Calculated properties

Q: What does PBEsol+SOC give for orthorhombic Hf₃VCN₃ in Pmmm, orthorhombic?
A: The magnitude of the largest atomic orbital magnetic moment is 0.021 μB.